DFT results

r²SCAN run on Ba4AlSi3 (Pmm2, orthorhombic), copper in an interstitial position finished: binding energy of one added Cu atom = -0.67 eV, volume that one added Cu atom takes up = 12.7 Å³, change of the cell's net moment with one Cu atom added = -1.24 μB
r²SCAN run on ScHf5N4 (C2/m, monoclinic), copper in an interstitial position finished: binding energy of one added Cu atom = -1.84 eV, volume that one added Cu atom takes up = 14.2 Å³, change of the cell's net moment with one Cu atom added = 0.00 μB
r²SCAN run on In2Al4O9 (P-3c1), interstitial Cu (remark: may include the filling of a band, with the framework broken) finished: binding energy of one added Cu atom = -5.57 eV
r²SCAN run on Bi2Mg4O9 (P-3c1), interstitial Cu (remark: may include the filling of a band) finished: binding energy of one added Cu atom = -1.43 eV
r²SCAN run on ScHf4N5 (R-3m, rhombohedral), copper in an interstitial position finished: binding energy of one added Cu atom = -6.76 eV, volume that one added Cu atom takes up = 13.9 Å³, change of the cell's net moment with one Cu atom added = 0.00 μB
r²SCAN run on MAX-phase Mo2GaC, copper in an interstitial position finished: binding energy of one added Cu atom = -1.03 eV, volume that one added Cu atom takes up = 9.3 Å³, change of the cell's net moment with one Cu atom added = 0.00 μB
r²SCAN run on YZr2N3 (I4/mmm, tetragonal), copper in an interstitial position finished: binding energy of one added Cu atom = -6.00 eV, volume that one added Cu atom takes up = 16.8 Å³, change of the cell's net moment with one Cu atom added = 0.00 μB
r²SCAN run on GdInO3 (P63cm), interstitial Cu (remark: may include the filling of a band) finished: binding energy of one added Cu atom = -3.19 eV